First-principles data

Task: estimate the DD-r2SCAN result for the C self-interstitial in 3C-carborundum (net spin 1 μB at charge +1 and 2 μB at charge 0) (remark: a lower electronic state was found; the spin is unsure; such values missed their lab check).
Answer: E_em for electron capture at q = +1 (vertical, if radiative) 0.28 eV, vertical optical ionization energy, electron to the conduction band, initial charge state 0 1.38 eV, vertical emission energy for recombination of a valence band hole with the defect in charge state 0 1.22 eV and vertical hole photoionization energy of the defect in charge state +1 2.32 eV

Q: What does HSE06 give for a H interstitial next to W on the Hf site in hafnium zirconate (space group Pc, monoclinic) (net spin 1 μB at charge 0 and 2 μB at charge -1, in a metastable form at charge 0) (remark: such energies were too low in their lab check)?
A: The E_em for electron capture at q = 0 (vertical, if radiative) is 0.58 eV and the vertical optical ionization energy, electron to the conduction band, initial charge state -1 is 2.77 eV.

Q: What does HISS give for Sc on the Zr site in m-zirconium(IV) oxide (net spin 2 μB at charge +1 and 1 μB at charge 0, in a metastable form at charge 0) (remark: the same atoms are lower as another defect; such values missed their lab check)?
A: The E_em for electron capture at q = +1 (vertical, if radiative) is 3.76 eV.

Q: What does HSE06 give for Si on the Hf site next to Si on the Hf site in monoclinic hafnium(IV) oxide (space group P21/c, monoclinic) (net spin 1 μB at charge +1 and 0 μB at charge 0) (remark: such energies were too low in their lab check)?
A: The E_em for electron capture at q = +1 (vertical, if radiative) is 3.00 eV.

Task: estimate the DD-r2SCAN result for Mo on the Al site in wurtzite aluminium nitride (space group P63mc, hexagonal) (net spin 3 μB at charge 0 and 4 μB at charge -1, in a metastable form at charge 0) (remark: such values missed their lab check).
Answer: E_em for electron capture at q = 0 (vertical, if radiative) 1.12 eV, vertical optical ionization energy, electron to the conduction band, initial charge state -1 2.63 eV, vertical emission energy for recombination of a valence band hole with the defect in charge state -1 4.01 eV and vertical hole photoionization energy of the defect in charge state 0 5.53 eV

Task: estimate the HISS result for a vacancy on the O sublattice next to Hf on the In site in bixbyite diindium trioxide (on the In site with 6 O neighbours at a mean 2.19 Å, net spin 1 μB at charge +2 and 0 μB at charge +1) (remark: the pair isn't bound at some charges; the host also self-traps holes; such values missed their lab check).
Answer: vertical emission energy for recombination of a valence band hole with the defect in charge state +1 2.01 eV

Q: What does HSE06 give for a vacancy on the Ga sublattice next to Ca on the Ga site in β-gallium sesquioxide (on the Ga site with 4 O neighbours at a mean 1.84 Å and the Ga site with 4 O neighbours at a mean 1.84 Å, net spin 4 μB at charge +2 and 3 μB at charge +1, in a metastable form at charge +1) (remark: it has rearranged away from the named sites; one charge is never the lowest (negative U); the same atoms are lower as another defect; the spin is unsure; such energies were too low in their lab check)?
A: The E_em for electron capture at q = +2 (vertical, if radiative) is 2.19 eV.

Q: What does HSE06 give for a vacancy on the Ga sublattice next to Cd on the Ga site in wurtzite gallium mononitride (space group P63mc, hexagonal) (net spin 0 μB at charge 0 and 1 μB at charge -1, in a metastable form at charge -1) (remark: the same atoms are lower as another defect; such energies were too low in their lab check)?
A: The E_em for electron capture at q = 0 (vertical, if radiative) is 0.35 eV, the vertical optical ionization energy, electron to the conduction band, initial charge state -1 is 2.32 eV, the vertical emission energy for recombination of a valence band hole with the defect in charge state -1 is 0.89 eV and the vertical hole photoionization energy of the defect in charge state 0 is 2.87 eV.

Task: estimate the DD-r2SCAN result for N on the O site in hexagonal lanthanum sesquioxide (space group P-3m1, trigonal) (net spin 0 μB at charge +7 and 1 μB at charge +6, in a metastable form at charge +6) (remark: it has rearranged away from the named sites; one charge is never the lowest (negative U); an unsure charge correction; the host also self-traps holes; such values missed their lab check).
Answer: vertical emission energy for recombination of a valence band hole with the defect in charge state +6 2.90 eV and vertical hole photoionization energy of the defect in charge state +7 5.31 eV